Simulation summary

Crystal, Case, Functional, Remark, Initial-state Bader charge of Al (no core hole) [e], "Q_Bader of Al (final state, incl. core-hole charge) [e]"
clean (0001)-oriented α-Al2O3 surface, "surface Al atom (bonded to 3 O, and to F of the adsorbate; 0.2 Å above the adsorbate-free surface's top heavy atom) beside intact adsorbed CF3COOH, adsorbate coverage of 0.73 per nm²", r2SCAN on r2SCAN+rVV10 geometries, "at best metastable, as a reacted form is lower; a bond of the surface opens", 2.48, 2.98